With DFT-PBEsol, we obtain for Bi3NbO7 (space group C2221) (remark: doubtful) a hole effective mass (harmonic mean over directions) of 1.196 m₀.

Calculations on KCN (space group R3m) (at 5 GPa) with TPSS yield a hole effective mass (harmonic mean over directions) of 3.333 m₀.

Calculations on C2H18CdN2O12S2 (space group P-1, no. 2) (+1.6% biaxial strain in the (001) plane) with rVV10 (remark: doubtful: the cell isn't fully relaxed) yield a hole effective mass (harmonic mean over directions) of 4.443 m₀, an E(ε) − E(0) of 0.989 meV per atom and a direction-averaged in-plane stress σ_ip (positive for tension) of 1.109 GPa.

With DFT-r2SCAN, we obtain for AlGaN4Y2 (space group C2/m, no. 12) (+1% uniaxial strain along [010]) a hole effective mass (harmonic mean over directions) of 0.564 m₀, an E(ε) − E(0) of 0.512 meV per atom and a uniaxial stress (+ tensile, − compressive) of 1.285 GPa.

Calculations on C10H4Cl2N4Se4 (space group P21/c, no. 14) (on the lattice of C10H4Cl2N4S4) with vdW-DF2 yield a hole effective mass (harmonic mean over directions) of 1.962 m₀.

With TASK, we obtain for Mo2SeTe7W2 (space group P3m1, no. 156) (+2% uniaxial strain along [1-100]) a hole effective mass (harmonic mean over directions) of 1.220 m₀.

Calculations on B2GaNP2 (space group P3m1, no. 156) (on the lattice of GaB2NAs2) with DFT-PBEsol yield a hole effective mass (harmonic mean over directions) of 0.347 m₀, an isotropic shear modulus μ (Hill approximation) of 112.1 GPa, a polycrystalline Young's modulus (Hill) of 246.3 GPa, a second-order elastic constant C11 of 267.2 GPa and a second-order elastic constant C12 of 22.49 GPa.

Calculations on AsBaHfO8P (space group Cm, no. 8) (+0.8% biaxial strain in the (100) plane) with DFT-r2SCAN (remark: doubtful) yield a hole effective mass (harmonic mean over directions) of 3.821 m₀.